First-principles data

Rh₂PdZn₃ (space group P4/mmm, tetragonal), at 8 GPa; r2SCAN+D3(BJ)-ATM; density of electronic states g(E) within roughly 0.2 eV on either side of the Fermi level: 0.343 states/eV per atom
AuSbF6 (space group R-3); GW (G₀W₀@r2SCAN); calculated E_gap: 2.9 eV
BeZnCd₄Te₆ (space group Cm, monoclinic); DFT (r2SCAN); calculated smallest direct gap: 1.622 eV
CdHgZnS₃ (space group Imm2, orthorhombic); DFT-LDA; conduction-band effective mass: 0.07 m_e
Hg₂OTe (space group I4̄2d, tetragonal); SevenNet-l3i5 (machine-learned potential) (remark: doubtful: it relaxed to a cell whose proportions differ from the given one's by over 8%); polycrystalline shear modulus in the Voigt-Reuss-Hill approximation: 5.47 GPa; Young's modulus E in the Hill approximation: 15.94 GPa; C11: 86.25 GPa; C12: 71.63 GPa; C13: 62.51 GPa; C33: 56.35 GPa
YC₂ (yttrium dicarbide) (space group Fmmm, orthorhombic); TPSS; density of electronic states g(E) within roughly 0.4 eV on either side of the Fermi level: 0.266 states/eV per atom
Hf₃Ru₂Au (space group P4/mmm, tetragonal); SG4; E_f: -0.7 eV/atom
PoGa₂S₄ (space group I4/m, tetragonal); DFT-LDA; conduction-band effective mass: 0.29 m_e
FeAuF₆ (space group R3̄, rhombohedral); hybrid DFT (HSE06); min. optical phonon freq. at Γ (imag. as negative): 86.79 cm^-1
Cs₃TeO₄H (space group P4̄3m, cubic); hybrid DFT (HSE06); calculated E_gap: 2.0 eV
Ba₂SrS₃ (space group P3̄m1, trigonal); DFT (PBEsol); C13: 35.02 GPa; C33: 76.79 GPa; C44: 37.28 GPa; VRH Poisson's ratio: 0.257; longitudinal sound velocity vl (polycrystalline): 4.502 km s⁻¹; transverse acoustic velocity vT in polycrystalline form: 2.576 km s⁻¹
chalcopyrite Ga₀.₅Al₀.₅N, +2.4% biaxial strain in the (100) plane; DFT (PBEsol); total energy per atom referenced to zero strain: 9.367 meV atom⁻¹; mean in-plane normal stress in the tension-positive convention: 5.773 GPa